F1 Rh1 S1 (P3m1), point defect Ni_{Rh}; HSE06 hybrid DFT; (+/0) CTL above the VBM 0.14 eV; (+/0) CTL below the CBM 1.90 eV; (0/-) CTL above the VBM 0.87 eV; (0/-) CTL below the CBM 1.17 eV
zincblende GaP (F-43m), H_{i}–Zn_{Ga}; r2SCAN meta-GGA; (0/2-) CTL above the VBM 1.67 eV
Al2O3 (Pbcn), interstitial Al; HSE06 hybrid DFT (remark: further charges may be stable); (3+/2+) CTL above the VBM 4.75 eV; (3+/2+) CTL below the CBM 2.74 eV; (2+/+) CTL above the VBM 5.45 eV; (2+/+) CTL below the CBM 2.04 eV; (+/0) CTL above the VBM 7.45 eV; (+/0) CTL below the CBM 0.04 eV
Ca2 Ge1 N4 Si1 (I-4), point defect Sb_{Ge}; r²SCAN with HSE06 band edges (remark: further charges may be stable); (+/-) CTL above the VBM 3.08 eV; (+/-) CTL below the CBM 1.93 eV
1T-ZrSe2, point defect Ho_{Zr}; HSE06 hybrid DFT (remark: 4f levels left out); (0/-) CTL above the VBM 0.00 eV; (0/-) CTL below the CBM 0.96 eV
Mg1 P2 (P4_32_12), point defect V_{P}, crystallographic site 8b, atomic coordinates (0.02, 0.02, 0.63); DD-RSH-CAM; (+/0) CTL above the VBM 1.39 eV; (+/0) CTL below the CBM 1.02 eV; (0/-) CTL above the VBM 1.47 eV; (0/-) CTL below the CBM 0.94 eV
Mg1 O6 P2 (C2/c), point defect N_{O}, Wyckoff site 8f, x = 0.08, y = 0.11, z = 0.15; HSE06 hybrid DFT; (0/-) CTL above the VBM 2.38 eV; (0/-) CTL below the CBM 5.36 eV
Cs1 Mo2 O8 Sc1 (P-3m1), point defect O_{i}; r²SCAN with HSE06 band edges; (2+/+) CTL above the VBM 0.50 eV; (2+/+) CTL below the CBM 4.71 eV; (+/0) CTL above the VBM 1.55 eV; (+/0) CTL below the CBM 3.65 eV; (0/-) CTL above the VBM 3.34 eV; (0/-) CTL below the CBM 1.87 eV
monoclinic ZrO2 (P2_1/c), Ga_{Zr}–F_{O}; PBE0; (+/0) CTL above the VBM 0.89 eV; (0/2-) CTL above the VBM 5.33 eV
Al2 Ga3 P3 S3 (Pmm2), point defect P_{S}, 2h site at (0.5, 0.34, 0.73); r²SCAN with HSE06 band edges (remark: further charges may be stable); (0/-) CTL above the VBM 0.96 eV; (0/-) CTL below the CBM 1.71 eV
KCa4(BO3)3 (Ama2), Ba on K's site; HSE06 hybrid DFT (remark: further charges may be stable); (+/-) CTL above the VBM 5.65 eV; (+/-) CTL below the CBM 0.83 eV; (-/3-) CTL above the VBM 6.48 eV; (-/3-) CTL below the CBM 0.01 eV
scheelite-type CaWO4, point defect Gd_{Ca}; HSE06 hybrid DFT (remark: further charges may be stable; 4f levels left out); (+/0) CTL above the VBM 4.91 eV; (+/0) CTL below the CBM 0.77 eV